First-principles data

formula & symmetry & theory & remark & net spin moment [Bohr magnetons per atom] \\
\hline
Sm$_{2}$O$_{3}$ & P$\bar{3}$m1, #164 & DFT-r2SCAN & 4f moments left out & 0.00 \\
BaBe2As2 & P-3m1 & DFT-r2SCAN & - & 0.00 \\
HgK$_{2}$O$_{2}$ & I4/mmm, #139 & DFT-HSE06 & - & 0.00 \\
Hf$_{2}$NiTe$_{4}$ & Cm, #8 & r2SCAN+rVV10 & - & 0.00 \\
K(HF)2(BF4) & C2/c & r2SCAN+rVV10 & - & 0.00 \\
BiRb$_{2}$Cs & Fm$\bar{3}$m, #225 & DFT-HSE06 & - & 0.00 \\
Ir$_{2}$VTi$_{5}$ & P$\bar{4}$m2, #115 & DFT-r2SCAN & - & 0.00 \\
Na6HfO5 & I4mm & DFT-HSE06 & - & 0.00 \\
Tl$_{3}$ZrSc$_{4}$ & I4/mcm, #140 & DFT-r2SCAN & - & 0.00 \\
TlZnSr & P6$_{3}$/mmc, #194 & DFT-r2SCAN & - & 0.00 \\
Mg(PO$_{2}$F$_{2}$)$_{2}$·2H$_{2}$O & P$\bar{1}$, #2 & r2SCAN+rVV10 & - & 0.00 \\
Cr$_{2}$YSi$_{2}$ & I4/mmm, #139 & DFT-PBE & - & 0.00 \\
ordered Cs$_{0.5}$Rb$_{0.5}$TcBr$_{3}$ & Fm$\bar{3}$m, #225 & DFT-r2SCAN & - & 0.00 \\
GaZnIrNi & R$\bar{3}$m, #166 & DFT-r2SCAN & - & 0.00 \\
α-RbN$_{3}$ & - & DFT-r2SCAN & - & 0.00 \\
Ir$_{4}$CaLiB$_{4}$ & F222, #22 & DFT-r2SCAN & - & 0.00 \\